Crystal & System & Functional & Remark & Result \\
\hline
O vacancy with added H and F near the interface of amorphous SiO$_{2}$ on amorphous InGaZnO$_{4}$ & 5.6 angstroms inside the SiO$_{2}$ (amorphous) from interface 1 & HISS & one site in one model; one charge is only metastable; the same calculation in HSE06 missed its lab check & E(+2/0) − E$_{V}$, with E$_{V}$ of amorphous InGaZnO$_{4}$ 4.34 eV \\
an O vacancy with added S near the interface of amorphous Al2O3 on amorphous InGaZnO4 & 0.7 Å into the amorphous InGaZnO4 from interface 2 & HISS & one site in one model; one charge is only metastable; the glass itself may hold the carrier; includes a wider rearrangement of the stack; an unsure charge correction; the same calculation in HSE06 missed its lab check & E(+4/+3) − E$_{V}$, with E$_{V}$ of amorphous InGaZnO$_{4}$ 4.09 eV \\